Calculated properties

CaTbPt6 [P4/mmm] / r²SCAN / r2SCAN square-wire resistivity ρ (w = 8 nm, T = 300 K): 26.6 uOhm cm
ZrNbC2 [R-3m] / r²SCAN / r2SCAN square-wire resistivity ρ (w = 8 nm, T = 300 K): 35.0 uOhm cm
Ir2ZrSi [Pnma] / r²SCAN / r2SCAN square-wire resistivity ρ (w = 8 nm, T = 300 K): 87.3 uOhm cm
DyIr2Si2 [I4/mmm] / r²SCAN / r2SCAN square-wire resistivity ρ (w = 8 nm, T = 300 K): 22.0 uOhm cm